First-principles data

r2SCAN gives MgIn2Te4 (space group I422, no. 97) (at 4 GPa) an atomic volume of 30 A^3/atom.

SevenNet-0 (machine-learned potential) predicts that Ba2Ca2Sb2Se (space group I4/mmm, no. 139) has an atomic volume of 38 A^3/atom.

r2SCAN predicts that RuInF6 (space group R-3m, no. 166) (remark: not the ground state) has an atomic volume of 15 A^3/atom.

PET-OMat-S (machine-learned potential) predicts that Rh2CoNiAl4 (space group P4mm, no. 99) has an atomic volume of 13 A^3/atom.